DFT results

Within r²SCAN+rVV10, HgBeTe2 [Pmc21] is found to have a volume per atom of 28 Å^3/atom.